Within SevenNet-0 (machine-learned potential), an O_i^{×} center in In6AlP5Sb2 (space group P1, #1) (28-atom cell, from the pure elements) is found to have a formation enthalpy of -2.10 eV.

An In_Ga^{×} center (site 1 of 5) in a sheet of InGa5TeSe5 (36-atom cell, from the pure elements) was studied in r²SCAN+rVV10, where its formation enthalpy equals 0.23 eV.

A (001)-oriented surface of Mg2IrZn2 (space group C2/c, #15) (9.9 Å film) was studied in DFT-HSE06, where its work function φ equals 3.91 eV.

Within DFT-HSE06, a (001)-oriented surface of Hf2CoN2 (space group I4/mmm, #139) (5.8 Å film) (remark: doubtful) is found to have a work function φ of 3.46 eV.

Within AM05, a neutral Pd-on-In antisite in PdCu4In (space group F-43m) (24-atom cell) is found to have a N(E) within ~0.4 eV of EF of 0.386 states/eV per atom.

Hf2Co2In (space group P4/mbm, #127) was studied in DFT-r2SCAN, where its formation energy per atom equals -0.28 eV atom⁻¹.

Within SevenNet-0 (machine-learned potential), Hf5ZrIr4Cu2 (space group C2/m, #12) (remark: doubtful: it relaxed to a cell whose proportions differ from the given one's by over 8%) is found to have a formation energy per atom of -0.66 eV atom⁻¹.

Cu2ZnGeS2Te2 (space group C2, #5) was studied in r²SCAN+D3(BJ), where its calculated largest eigenvalue gap in the neighborhood of the Fermi level equals 0.388 eV and its calculated energy gap between occupied and unoccupied states equals 0.388 eV.

Within DFT-r2SCAN, a (100)-oriented surface of AlBN2 (space group P-4m2, #115) (7.0 Å film) is found to have a surface energy of 2.12 J/m².

ordered Ir3Te0.5S1.5 (space group R3, #146) was studied in DFT-r2SCAN, where its N(E) within ~0.4 eV of EF equals 0.668 states/eV per atom.

Within r²SCAN+D3(BJ)-ATM, a V_Zn^{×} center (next to 10 Zn) in ZrPdZn11 (space group P-1, #2) (26-atom cell) is found to have a N(E) within ~0.4 eV of EF of 0.340 states/eV per atom.

Within r²SCAN+D3(BJ), a V_Mo^{×} center in double perovskite LiLa2MoO6 (40-atom cell) is found to have a net μ_spin per cell of 2 μB and a max. atomic spin moment ms of 0.700 μB.